Computed values

| Formula | Space group | Functional | B0 [GPa] | observed |
|---|---|---|---|---|
| Ca₂BiMnO₆ | Cmc2₁ | r²SCAN+U | 72 | - |
| Pr₃Zn₁₁ | Immm | r²SCAN | 76 | - |
| strontium oxide (SrO) | P6₃/mmc | r²SCAN | 90 | SrO (Fm-3m): bulk modulus = 91 GPa |
| PtNb₄S₈ | P6₃/mmc | r²SCAN | 92 | - |
| SrNiPdGe2 | I-4m2 | r²SCAN | 80 | - |
| SrPdZn₃ | Cmcm | r²SCAN | 63 | - |
| Sn₄BiSb₂ | R3̄m | r²SCAN+rVV10 | 48 | - |
| Rb₂CuTaS₄ | Fddd | r²SCAN+rVV10 | 23 | - |
| cubic antiperovskite Mn₃InN | - | r²SCAN | 103 | - |
| ZrTi2Te | Cmcm | r²SCAN | 121 | - |
| CaCo2Ga | R-3m | r²SCAN | 78 | - |
| Sc₂FeGeSi | C2/m | r²SCAN | 106 | - |
| Sn3Te2Se | P-3m1 | r²SCAN+rVV10 | 50 | - |
| Ca₃Sn | P6₃/m | r²SCAN | 26 | - |
| HfTiTa₂B₄ | Pmm2 | r²SCAN | 248 | - |
| SnGeSe₂ | P2₁/m | r²SCAN+rVV10 | 29 | - |
| VMn₅Al₄ | P4/mmm | r²SCAN | 91 | - |
| Ni₃Rh₄ | Cm | r²SCAN | 231 | - |
| Fe₄Pt₅Al | P4/mmm | r²SCAN | 214 | - |
| Sc₃MgZn₄ | I4/mmm | r²SCAN | 77 | - |
| MgRh₃B | Pm3̄m | r²SCAN | 195 | - |
| Hf3Au2In3 | P-62m | r²SCAN | 121 | - |
| MgCuAu2 | P4/mmm | r²SCAN | 122 | - |
| Sm2Be2GeO7 | P-421m | r²SCAN | 164 | - |